Compound & Case & Functional & Remark & Activation energy barrier (E$_a$) [eV] & Reverse barrier from the adsorbed products [eV] \\
\hline
Si(001)-(2×1):H surface, apart from the reacting sites & reaction CH3* + H* → CH4(g) (recombinative desorption) at neighbouring atoms of two dimers in one row (Si-CH3 and Si-H), 2.36 nm² slab cell & ωB97M-V//r²SCAN+rVV10 & r2SCAN+rVV10 missed its lab check on barriers; a state with two lone dangling bonds may have a lower, spin-polarized form & 3.44 & 1.08 \\